{"compound": "Lu5 S1 Se4", "space_group": "I4/mmm, #139", "method": "r2SCAN+D3(BJ)", "cell volume per atom [Å³/atom]": 21}
{"compound": "CsFeI2Br", "space_group": "C2/m", "system": "spins parallel", "method": "PBEsol+U", "cell volume per atom [Å³/atom]": 40}